Computed values

r2SCAN+rVV10 run on unsaturated bond on a Si atom bonded to three O atoms, close to the interface of SiO2 on Si0.5Ge0.5(001) strained to match Si, 3.6 Å into the amorphous SiO2 from interface 2, total charge 0, reaction: Si• + H2 → Si-H + H (remark: one path at one site in one model; the same calculation in HSE06 missed its lab check) finished: activation energy of the forward reaction = 0.47 eV, activation energy of the reverse reaction = 0.08 eV, reaction energy, ΔE = 0.39 eV
optB88-vdW//rev-vdW-DF2 run on SiBr3I adsorbed on Si-terminated C49-TiSi2(021) (axes a < c < b) (remark: the same calculation in rev-vdW-DF2 missed its lab check on binding energies) finished: ΔG of adsorption at 200 °C and a pressure of 10 Pa, harmonic adsorbate model = 0.60 eV, ΔG of adsorption at 300 °C and a pressure of 10 Pa, harmonic adsorbate model = 0.86 eV, ΔG of adsorption at 400 °C and a pressure of 10 Pa, harmonic adsorbate model = 1.11 eV
r²SCAN run on amorphous In-Ga oxide (In:Ga = 3:1), O atom (of a hydroxyl; neighbours In at 2.13 Å (which has 6 O), Ga at 2.20 Å (5 O), In at 2.25 Å (5 O); H at 0.972 Å; 0.97 Å from the defect) at interstitial H (charge +1; as a hydroxyl; nearest metals In at 2.8 Å, Ga at 2.9 Å, In at 2.9 Å, In at 3.1 Å and In at 3.1 Å) (remark: not checked against measurements; a learned potential made the glass; includes a lasting rearrangement of the glass; without the cell's charged background, about 0.2 eV higher per unit of positive charge; with the core hole its sign may differ) finished: initial-state O 1s core-level binding energy shift relative to the O average in the defect-free film = 0.81 eV, defect-induced initial-state shift in the O 1s binding energy of the same atom = 0.60 eV
r²SCAN run on In-Ga-Zn oxide (amorphous, 4:1:1 metal atomic ratio), In atom (bonded to 5 O; 3.24 Å from the defect) at an O vacancy holding two H (charge +2; as one H on metal and a hydroxyl; the missing O was bonded to 2 In, 1 Ga and 1 Zn; nearest metals In at 1.6 Å, Ga at 2.4 Å, In at 2.5 Å, Zn at 2.8 Å and In at 3.7 Å) (remark: such values missed their lab check, which had only other elements; a learned potential made the glass; the sign means little, as η is near 1) finished: ¹¹⁵In NQCC (C_Q) = -214 MHz, asymmetry ηQ of the quadrupole coupling tensor = 0.95
transition-state theory on optB88-vdW//r2SCAN+rVV10 run on clean (110) surface of tungsten, reaction [S]* + Hf(OiPr)4 → OiPr* + [S]Hf(OiPr)3* (Hf(OiPr)4 = tetraisopropoxohafnium) at a full inhibitor layer of butanethiol (bound by BuSH → C4H9* + S* + ½ H2; 2.7 per nm²), 1.48 nm² cell, gas at 10 Pa (remark: not checked against measurements; an unconfirmed saddle; its electronic state is in doubt; the product can fall back, so it assumes a further step that takes 1 s; with estimated vibrations) finished: lg(r_net / s⁻¹) per site, competing pathways excluded, T = 150 °C = -12.2, lg(r_net / s⁻¹) per site, competing pathways excluded, T = 250 °C = -13.5, lg(r_net / s⁻¹) per site, competing pathways excluded, T = 350 °C = -14.3
ωB97M-V//r2SCAN+rVV10 run on methylated amorphous SiO2 (a model of SiOCH), with 2.8 Si-CH3 and 1.4 OH per nm², inhibitor layer of hexamethyldisilazane (bound by SiMe3(NHSiMe3) + H* → SiC3H9* + SiC3H11N), 1.45 nm² cell (remark: r2SCAN+rVV10 missed its lab check on layers' densities and losses; another form might fill its gaps; one patch of a glass that a learned potential made; the slab may have a lower form) finished: differential reaction energy per molecule between coverages of 0 and 0.7 nm⁻² = -0.84 eV, differential reaction energy per molecule between coverages of 0.7 and 1.4 nm⁻² = 0.33 eV
scalar-relativistic r2SCAN run on two-atom system of uncharged Cr and Br in free space, lowest electronic state found, positive if the Br end is positive finished: dipole moment at a separation of 0.6 Å = 2.76 D, dipole moment at a separation of 0.7 Å = 1.96 D, dipole moment at a separation of 0.8 Å = 1.46 D, dipole moment at a separation of 0.9 Å = 0.51 D, dipole moment at a separation of 1 Å = -0.05 D, dipole moment at a separation of 1.1 Å = 0.30 D
r2SCAN+SOC run on NiAs-type palladium antimonide, r2SCAN structure finished: product of bulk resistivity and electron mean free path for current along a, with constant mean free path = 10.5 ×10⁻¹⁶ Ω m², ρ₀λ product along c (constant mean free path approximation) = 10.6 ×10⁻¹⁶ Ω m², resistivity × mean free path (constant MFP, based on direction-averaged conductivity) = 10.6 ×10⁻¹⁶ Ω m²